First-principles data

[r²SCAN] tetragonal Sc₂Hf₂Sn₂C (space group I4/mmm, No. 139): λ at the reflectance dip = 610 nm, R_min at the reflectivity dip = 44 %